First-principles data

Crystal	Symmetry	System	Functional	Remark	Result
Cr5S8	C2/m, No. 12	neutral N_i center, supercell of 26 atoms, under chromium-rich conditions	PET-OMat-S (machine-learned potential)	not the ground state	defect formation enthalpy ΔHf 1.90 eV
HfMoGe	Pnma	(100) surface, 7.0 Å film	r²SCAN	-	surface energy γ 2.86 J m⁻²
ordered Ga0.2Al0.8As0.8Sb0.2 (100) surface	I-4m2, No. 119	6.1 Å thick layer	SCAN+rVV10	-	E_vac − E_CBM 5.00 eV
ordered ZnSe0.5S0.25Te0.25	I-42m, No. 121	-	GGA-PBEsol	-	ρ 5.292 g/cc; nearest-neighbor distance averaged over all atoms 2.394 Å; lattice parameter a 5.670 Å; unit-cell edge length c 11.31 Å; average bond length from Se to its 4 closest atoms 2.450 Å; average bond length from S to its 4 closest atoms 2.333 Å
ordered In0.5Ga0.5AlS3	C2/c, No. 15	neutral Vac_In center, relative to the pure elements, supercell of 40 atoms	DFT-LDA	doubtful: it includes the strain energy of another functional's geometry	defect formation enthalpy ΔHf 4.20 eV
TaNb2MoS8	P1, No. 1	Fe_Nb center (site 2 of 2), substituted fraction x = 1/4	HSE	-	near-EF spin polarization 55.45 %; total spin moment ms of the cell 1.008 μ_B; maximum local spin moment 3.217 μ_B
CoSn4	Ccce, No. 68	-	GGA-PBEsol	-	density of states within about 0.2 eV of the Fermi energy 0.434 states/eV per atom
YRh3Sn2	P6mm	Sb substituting for Sn, 1 in 12	GGA-PBEsol	-	density of states within about 0.4 eV of the Fermi energy 0.325 states/eV per atom
ZrTiSi	P31m, No. 157	Ge_Si center (next to 6 Ti and 3 Zr), substituted fraction x = 1/9	HSE	-	density of states within about 0.4 eV of the Fermi energy 0.459 states/eV per atom
Sr3TiO5	I4/mcm, No. 140	Na_Sr center (10-fold site), substituted fraction x = 1/12	SevenNet-l3i5 (machine-learned potential)	-	energy of substitution 3.16 eV
VS3	P-1, No. 2	-	rev-vdW-DF2	-	ρ 3.547 g/cc; nearest-neighbor distance averaged over all atoms 2.180 Å; lattice parameter a 4.846 Å; lattice constant b 6.468 Å; unit-cell edge length c 8.853 Å; average bond length from V to its 8 closest atoms 2.459 Å
BaAgSi	P213, No. 198	-	PET-MAD-S 1.6 (machine-learned potential)	-	isotropic shear modulus μ (Hill approximation) 18.87 GPa; Young's modulus (Voigt–Reuss–Hill average) 50.07 GPa; C11 65.82 GPa; C12 39.28 GPa; C44 23.90 GPa; Voigt-Reuss-Hill Poisson ratio ν_VRH 0.327
BiSO3F	P21/m	(010) surface, 14.2 Å film	HSE	-	calculated smallest direct gap 4.284 eV
Ga6Al2NP7	R3m	S substituting for P (site 3 of 7), 1 in 21	r²SCAN	-	energy of substitution 0.20 eV
moganite (SiO2)	C2/c, No. 15	Zn_Si center (site 2 of 2), substituted fraction x = 1/18	r2SCAN+D4	-	total spin moment ms of the cell 2 μ_B; maximum local spin moment 0.397 μ_B
FeSi	Pm-3m	-	r2SCAN+rVV10	-	density of states within about 0.4 eV of the Fermi energy 0.455 states/eV per atom
BaHfAs2	P63/mmc, No. 194	neutral Vac_Hf center, 32 atoms per supercell	r²SCAN	-	average outward breathing displacement of the defect's nearest neighbours 0.049 Å; maximum host-atom displacement 0.106 Å
GeSi4C2	Cm, No. 8	As_Si center (site 5 of 8), substituted fraction x = 1/24	r2SCAN+SOC	-	density of states within about 0.4 eV of the Fermi energy 0.171 states/eV per atom
MoVS3Se	Pm	sheet, 2 layers	r2SCAN+D3(BJ)	-	calculated bandgap 0.00 eV
ordered In0.375Ga0.625P0.5As0.5	Cm, No. 8	-	GGA-PBEsol	-	atomic volume 23.3 A^3/atom
Ti4N3	I4/mmm, No. 139	-	GGA-PBEsol	-	formation energy from the elements -1.73 eV per atom
NbSn3S8	-	sheet	rev-vdW-DF2	-	calculated HOMO-LUMO gap 0.000 eV
K2MnHgCl6 (110) surface	P-1, No. 2	7.2 Å thick layer	r2SCAN+rVV10	not the ground state; doubtful: it includes the strain energy of another functional's geometry	surface energy γ 0.22 J m⁻²
Sc5ZrSb6	C2/m	-	PET-MAD-S 1.6 (machine-learned potential)	-	K0 70 GPa
ScIn4AlN6	C2	neutral N vacancy (next to 3 In and 1 Sc), 36-atom cell	GGA-PBEsol	doubtful: the moment doesn't fit the electron count, so bands are partly filled on this k-mesh	total spin moment ms of the cell 0.555 μ_B; maximum local spin moment 0.038 μ_B
ordered Cd0.75Zn0.25S0.75Te0.25 (11-20) surface	R3m, No. 160	8.3 Å thick layer	GGA-PBEsol	-	E_vac − E_CBM 4.51 eV
CaCoS2O8	C2/m, No. 12	neutral Vac_O center (site 2 of 3), 36 atoms per supercell	GGA-PBEsol	-	total spin moment ms of the cell 9 μ_B; maximum local spin moment 2.538 μ_B
ordered In0.875Ga0.125P0.875Sb0.125	Cm, No. 8	neutral Vac_In center (site 5 of 7), relative to the pure elements, supercell of 32 atoms	r²SCAN	-	defect formation enthalpy ΔHf 4.05 eV
IrSn	P-3m1, No. 164	substitutional vanadium on the tin site, substituted fraction x = 1/18	DFT-LDA	-	density of states within about 0.4 eV of the Fermi energy 0.427 states/eV per atom
PdGeS3	Cmc21, No. 36	ultrathin sheet, 2L	r2SCAN+rVV10	-	calculated bandgap 0.89 eV
ordered Hg0.25Zn0.75O	Pmn21, No. 31	-	M06-2X	-	calculated HOMO-LUMO gap 4.531 eV
Mg3VRh4	P4/mmm, No. 123	neutral Va_V center, 32 atoms per supercell	r²SCAN	-	density of states within about 0.4 eV of the Fermi energy 0.519 states/eV per atom; total spin moment ms of the cell 0.000 μ_B; maximum local spin moment 0.000 μ_B